berlinite-type GaPO4, self-trapped electron polaron by r2SCAN => polaron self-trapping energy 0.41 eV, level depth from the CBM (E_CBM − E) 2.75 eV, strain energy of the distorted lattice 2.34 eV
Ba(AsF6)2 (P1, no. 1), small hole polaron by r2SCAN+rVV10 => polaron self-trapping energy 1.71 eV, trap level above the valence band edge 4.03 eV, strain energy of the distorted lattice 2.32 eV, hopping energy barrier E_hop 0.75 eV